Calculations on Si2Cl6 adsorbed on Si-terminated NiSi2(111) precovered with 1.7 PF3 per nm² (1.15 nm² cell) with rev-vdW-DF2 (remark: this method missed its lab check on clean surfaces) yield a surface binding energy of the adsorbate, E$_{b}$ (negative if bound) of -0.60 eV and an adsorption energy difference from the bare surface (positive if weaker) of -0.11 eV.

With RPBE//rev-vdW-DF2, we obtain for SiCl$_{4}$ on the Si-terminated (110) surface of Mo$_{3}$Si precovered with 11.8 N/nm² (1.35 nm² cell) (remark: the same calculation in rev-vdW-DF2 missed its lab check on clean surfaces; the surface itself rearranges; the layer rearranges into a lower form than its reference; may include a further rebuilding of the surface) a surface binding energy of the adsorbate, E$_{b}$ (negative if bound) of 0.30 eV and an adsorption energy difference from the bare surface (positive if weaker) of 0.00 eV.

With RPBE//rev-vdW-DF2, we obtain for RhF$_{6}$ on F-precovered Rh(111) (9.9 F/nm²) (1.01 nm² cell) (remark: the same calculation in rev-vdW-DF2 missed its lab check on clean surfaces) a surface binding energy of the adsorbate, E$_{b}$ (negative if bound) of -0.92 eV and an adsorption energy difference from the bare surface (positive if weaker) of 2.14 eV.

Calculations on SiH$_{3}$CH$_{3}$ adsorbed on Ni-terminated δ-Ni$_{2}$Si(100) (axes b < a < c) precovered with 5.7 Cl per nm² (1.05 nm² cell) with RPBE//rev-vdW-DF2 (remark: the same calculation in rev-vdW-DF2 missed its lab check on clean surfaces) yield a surface binding energy of the adsorbate, E$_{b}$ (negative if bound) of -0.53 eV.

Calculations on N$_{2}$H$_{4}$ on bare beta-Si$_{3}$N$_{4}$(0001) (coverage 0.67 per nm², intact) with RPBE-D3//r²SCAN+rVV10 (remark: not checked against measurements; the surface is metastable, as it has a lower form) yield an adsorption energy, negative when adsorption is favourable of -2.69 eV.

Calculations on SiH$_{3}$Cl on the Co/Si-terminated (100) surface of CoSi at an initial CO coverage of 3.4 nm⁻² (1.17 nm² cell) with RPBE//rev-vdW-DF2 (remark: the same calculation in rev-vdW-DF2 missed its lab check on clean surfaces; it may split as it lands) yield a surface binding energy of the adsorbate, E$_{b}$ (negative if bound) of -0.79 eV.

Calculations on H$_{2}$ on the Si-terminated (10-12) surface of TaSi$_{2}$ precovered with 5.2 Cl/nm² (1.53 nm² cell) with RPBE//rev-vdW-DF2 (remark: the same calculation in rev-vdW-DF2 missed its lab check on clean surfaces) yield a surface binding energy of the adsorbate, E$_{b}$ (negative if bound) of 0.01 eV and an adsorption energy difference from the bare surface (positive if weaker) of 0.00 eV.

With RPBE-D3//r²SCAN+rVV10, we obtain for SiH2(NEt2)2 adsorbed on bare wurtzite ZnO(10-10) (coverage 0.54 per nm², intact) (remark: not checked against measurements; partly dissociated, with a bond stretched by over 18%) an adsorption energy, negative when adsorption is favourable of -3.05 eV.